At the rev-vdW-DF2 level, SnHf4S4Se6 (No. 156) (uniaxial strain ε = +3% along [1-100]) shows an E_strained − E_unstrained of 7.488 meV atom⁻¹ and a tension-positive uniaxial stress of 3.357 GPa. According to MACE-MPA-0+D3(BJ) (machine-learned potential), In6IrO12 (No. 148) (uniaxial strain ε = -0.5% along [0001]) has an E_strained − E_unstrained of 0.148 meV atom⁻¹ and a tension-positive uniaxial stress of -0.757 GPa. At the PET-OMat-S (machine-learned potential) level, H4MnAs3NS6 (R3) (+2.25% biaxial strain in the (0001) plane) shows an E_strained − E_unstrained of 3.117 meV atom⁻¹ and an average in-plane normal stress (+ tensile, − compressive) of 1.126 GPa. At the r2SCAN level, AgHg2GaTe4 (I-42m) (-2.25% biaxial strain in the (001) plane) shows an E_strained − E_unstrained of 4.654 meV atom⁻¹ and an average in-plane normal stress (+ tensile, − compressive) of -1.021 GPa. According to PET-MAD-S 1.6 (machine-learned potential), Y3GaO6 (Cmc21) (+2% biaxial strain in the (001) plane) has an E_strained − E_unstrained of 8.633 meV atom⁻¹ and an average in-plane normal stress (+ tensile, − compressive) of 4.997 GPa. At the SevenNet-0 (machine-learned potential) level, Fe7Cr6 (R-3m) (-1% biaxial strain in the (0001) plane) shows an E_strained − E_unstrained of 2.580 meV atom⁻¹ and an average in-plane normal stress (+ tensile, − compressive) of -3.772 GPa. According to EAM (force field), AlFeCo2 (No. 225) (biaxially strained by +1.6% in the (110) plane) has an E_strained − E_unstrained of 5.473 meV atom⁻¹ and an average in-plane normal stress (+ tensile, − compressive) of 4.310 GPa. According to PET-MAD-S 1.6 (machine-learned potential), Ti5Rh (C2/m) (+2.25% shear strain between [001] and [010]) has an E_strained − E_unstrained of 1.667 meV atom⁻¹ and a τ_shear of 1.507 GPa. According to PET-OMAD-S (machine-learned potential), Hf3Mn2Si4 (No. 12) (biaxially strained by +2.25% in the (001) plane) has an E_strained − E_unstrained of 15.35 meV atom⁻¹ and an average in-plane normal stress (+ tensile, − compressive) of 7.010 GPa. According to CHGNet 0.3.0 (machine-learned potential), V5Ge3 (No. 193) (biaxially strained by +1.5% in the (0001) plane) has an E_strained − E_unstrained of 3.393 meV atom⁻¹ and an average in-plane normal stress (+ tensile, − compressive) of 2.595 GPa. According to HSE06, Sn4ZnAlIn4Mg2 (No. 23) (biaxially strained by -1.5% in the (010) plane) (remark: doubtful) has an E_strained − E_unstrained of 3.603 meV atom⁻¹. At the PBEsol level, Ga3Co4Mn (No. 47) (ε_biax = +2.4% in the (100) plane, all other strains zero) (remark: doubtful) shows an E_strained − E_unstrained of 16.54 meV atom⁻¹. At the r2SCAN+D3(BJ) level, PtHf2S2Se4 (No. 8) (uniaxial strain ε = -2% along [001]) shows an E_strained − E_unstrained of 0.631 meV atom⁻¹ and a tension-positive uniaxial stress of -0.378 GPa. At the PBEsol level, In7GaAs4Bi4 (No. 6) (uniaxial strain ε = +0.5% along [010]) shows an E_strained − E_unstrained of 0.091 meV atom⁻¹ and a tension-positive uniaxial stress of 0.204 GPa. At the PBEsol level, brownmillerite barium indate (ε_biax = +1% in the (001) plane, all other strains zero) shows an E_strained − E_unstrained of 2.271 meV atom⁻¹ and an average in-plane normal stress (+ tensile, − compressive) of 2.302 GPa. According to PBEsol, chalcopyrite copper indium sulfide (No. 122) (uniaxial strain ε = +2% along [100]) has an E_strained − E_unstrained of 1.098 meV atom⁻¹ and a tension-positive uniaxial stress of 0.915 GPa. At the PET-OMat-S (machine-learned potential) level, orthorhombic perovskite strontium molybdate(IV) (No. 74) (strained +6.75% in shear between [100] and [001]) shows an E_strained − E_unstrained of 7.581 meV atom⁻¹ and a τ_shear of 3.045 GPa. At the PBEsol level, HgRb2F6 (No. 225) (uniaxial strain ε = +0.8% along [001]) shows an E_strained − E_unstrained of -0.074 meV atom⁻¹ and a tension-positive uniaxial stress of -0.094 GPa. At the EAM (force field) level, Ni3Pt2Co2 (No. 166) (-3.6% uniaxial deformation along [1-100], cell otherwise fixed) shows an E_strained − E_unstrained of 14.82 meV atom⁻¹ and a tension-positive uniaxial stress of -11.42 GPa. According to Tersoff (force field), Ge3Si (P21/m) (+2% biaxial strain in the (001) plane, other dimensions held) has an E_strained − E_unstrained of 10.48 meV atom⁻¹ and an average in-plane normal stress (+ tensile, − compressive) of 3.675 GPa. According to PBEsol, t-lanthanum vanadate (uniaxial strain ε = +2% along [100]) has an E_strained − E_unstrained of 2.961 meV atom⁻¹ and a tension-positive uniaxial stress of 3.176 GPa. According to SevenNet-0 (machine-learned potential), TiMoTaO6 (P-31c) (-3% uniaxial strain along [11-20]) has an E_strained − E_unstrained of 6.106 meV atom⁻¹ and a tension-positive uniaxial stress of -5.617 GPa. At the r2SCAN level, Cu2ScYO4 (No. 164) (biaxially strained by -1.2% in the (0001) plane) shows an E_strained − E_unstrained of 2.998 meV atom⁻¹ and an average in-plane normal stress (+ tensile, − compressive) of -2.592 GPa. At the PET-MAD-S 1.6+D3(BJ) (machine-learned potential) level, InGaAlTe3 (Cm) (+1.6% biaxial strain in the (001) plane) shows an E_strained − E_unstrained of 2.909 meV atom⁻¹ and an average in-plane normal stress (+ tensile, − compressive) of 0.856 GPa. According to PET-MAD-S 1.6 (machine-learned potential), Mg2Sn3Se2Te3 (No. 71) (biaxially strained by +0.75% in the (001) plane) has an E_strained − E_unstrained of 0.829 meV atom⁻¹ and an average in-plane normal stress (+ tensile, − compressive) of 0.629 GPa. According to r2SCAN+D3(BJ), C7H9NO2Se (No. 1) (uniaxial strain ε = -1.2% along [001]) has an E_strained − E_unstrained of 0.147 meV atom⁻¹ and a tension-positive uniaxial stress of -0.530 GPa. At the PET-OMat-S+D3(BJ) (machine-learned potential) level, gamma-gallium selenide (No. 160) (uniaxial strain ε = +1.6% along [1-100]) shows an E_strained − E_unstrained of 1.586 meV atom⁻¹ and a tension-positive uniaxial stress of 1.287 GPa. According to r2SCAN, Sr3V2O8 (R-3m) (-0.75% uniaxial strain along [1-100]) has an E_strained − E_unstrained of 0.308 meV atom⁻¹ and a tension-positive uniaxial stress of -0.731 GPa. At the SevenNet-l3i5 (machine-learned potential) level, SmScSi (I4/mmm) (-2.4% biaxial strain in the (100) plane) shows an E_strained − E_unstrained of 8.685 meV atom⁻¹ and an average in-plane normal stress (+ tensile, − compressive) of -2.507 GPa. At the PET-OMat-S (machine-learned potential) level, Tl3RbCs2I6 (No. 12) (biaxially strained by -3.6% in the (001) plane) shows an E_strained − E_unstrained of 5.219 meV atom⁻¹ and an average in-plane normal stress (+ tensile, − compressive) of -0.471 GPa. According to r2SCAN, HfPbS3 (No. 148) (strained +1.5% in shear between [11-20] and [0001]) has an E_strained − E_unstrained of 0.376 meV atom⁻¹ and a τ_shear of 0.321 GPa. At the PET-OMat-S (machine-learned potential) level, monoclinic Cu2SiS3 (strained +1.8% in shear between [100] and [010]) shows an E_strained − E_unstrained of 0.688 meV atom⁻¹ and a τ_shear of 0.689 GPa.